| formula | system | functional | remark | result |
|---|---|---|---|---|
| a-InZnO (In:Zn = 2:1) | In atom (bonded to 5 O at 2.09 to 2.24 Å), pristine structure from quench run 6 | LAK on r2SCAN geometries | such values missed their lab check, which had only other elements; a learned potential made the glass | ¹¹⁵In quadrupole coupling C_Q (eQV_zz/h) 157 MHz |
| amorphous In-Ga-Zn oxide (In:Ga:Zn = 3:2:1) | In atom (neighbours O at 2.12, 2.12, 2.14, 2.18 and 2.19 Å; nearest metal In at 3.10 Å; 3.3 Å from the defect) at interstitial H (charge +1; as a hydroxyl; nearest metals In at 2.4 Å, In at 2.6 Å, Ga at 3.0 Å, In at 3.1 Å and In at 3.3 Å) | HSE06 on r2SCAN geometries | such values missed their lab check, which had only other elements; a learned potential made the glass | ¹¹⁵In quadrupole coupling C_Q (eQV_zz/h) 280 MHz; quadrupolar asymmetry 0.01 |